When hexagonal wurtzite Zn0.67Mg0.33O having Na on 8.33% of its cation sites and compensating vacancies on 4.17% of its O sites (cell and ions relaxed to zero stress, one Zn28Mg16Na4O46 SQS cell, single ferroelectric domain) is calculated with DFT-HSE06 (remark: not checked against measurements), the elastic stiffness C11 is 170 GPa, the elastic stiffness C12 is 93 GPa, the elastic stiffness C13 is 81 GPa, the elastic stiffness C33 is 158 GPa and the elastic stiffness C44 is 40 GPa.
We ran DFT-PBEsol on polar Pca2₁ HfO2 with cation-site fractions of 6.25% Sc and 3.12% Mo (σ = 0, Hf29Sc2MoO64 SQS (one configuration), monodomain, direction 1 = longest axis, direction 3 = +P defined from the fluorite structure) (remark: not checked against measurements) and found that its elastic stiffness C11 is 362 GPa, its elastic stiffness C22 is 384 GPa, its elastic stiffness C33 is 378 GPa, its elastic stiffness C23 is 125 GPa, its elastic stiffness C13 is 107 GPa and its elastic stiffness C12 is 139 GPa.
We ran DFT-r2SCAN on polar orthorhombic (Pca21) ZrO2 with Al on 6.25% of the cation sites and Cl on 3.12% of the anion sites (σ = 0, Zr30Al2O62Cl2 SQS (one configuration), monodomain, direction 1 = longest axis, direction 3 = +P defined from the fluorite structure) (remark: not checked against measurements) and found that its elastic stiffness C11 is 252 GPa, its elastic stiffness C22 is 360 GPa, its elastic stiffness C33 is 362 GPa, its elastic stiffness C23 is 119 GPa, its elastic stiffness C13 is 64 GPa and its elastic stiffness C12 is 98 GPa.
We ran DFT-r2SCAN on wurtzite AlN with Ga on 4.17% of the cation sites and Gd on 4.17% of the cation sites (stress-free, one quasi-random Al44Ga2Gd2N48 cell, single domain) (remark: not checked against measurements) and found that its elastic stiffness C11 is 374 GPa, its elastic stiffness C12 is 137 GPa, its elastic stiffness C13 is 109 GPa, its elastic stiffness C33 is 360 GPa and its elastic stiffness C44 is 112 GPa.
We ran DFT-r2SCAN on polar orthorhombic (Pca21) ZrO2 with Sc on 6.25% of the cation sites and Cl on 3.12% of the anion sites (σ = 0, Zr30Sc2O62Cl2 SQS (one configuration), monodomain, direction 1 = longest axis, direction 3 = +P defined from the fluorite structure) (remark: not checked against measurements) and found that its elastic stiffness C11 is 329 GPa, its elastic stiffness C22 is 359 GPa, its elastic stiffness C33 is 346 GPa, its elastic stiffness C23 is 112 GPa, its elastic stiffness C13 is 85 GPa and its elastic stiffness C12 is 125 GPa.
When vacancy-compensated Zn-doped Pca2₁ Hf0.5Zr0.5O2, Zn on 3.12% of cation sites and vacancies on 1.56% of O sites (coherently strained (111) film, +2% biaxial, disorder represented by one Zr16Hf15ZnO63 quasirandom cell, single ferroelectric domain, 1-axis long, 3-axis parallel to the fluorite-referenced polarization) is calculated with r²SCAN+rVV10 (remark: not checked against measurements), the elastic stiffness C11 is 283 GPa, the elastic stiffness C22 is 367 GPa, the elastic stiffness C33 is 372 GPa, the elastic stiffness C23 is 115 GPa, the elastic stiffness C13 is 77 GPa and the elastic stiffness C12 is 100 GPa.
We ran DFT-r2SCAN on w-ZnS:Cd with Cd at 16.7% of cation sites (cell and ions relaxed to zero stress, one Zn40Cd8S48 SQS cell, single ferroelectric domain) (remark: not checked against measurements) and found that its elastic stiffness C11 is 117 GPa, its elastic stiffness C12 is 57 GPa, its elastic stiffness C13 is 45 GPa, its elastic stiffness C33 is 138 GPa and its elastic stiffness C44 is 26 GPa.
We ran DFT (LDA) on Mg-Sn co-doped wurtzite GaN with 16.7% Mg and 16.7% Sn on the cation sites (cell and ions relaxed to zero stress, one Ga32Mg8Sn8N48 SQS cell, single ferroelectric domain) (remark: not checked against measurements) and found that its elastic stiffness C11 is 303 GPa, its elastic stiffness C12 is 124 GPa, its elastic stiffness C13 is 97 GPa, its elastic stiffness C33 is 318 GPa and its elastic stiffness C44 is 79 GPa.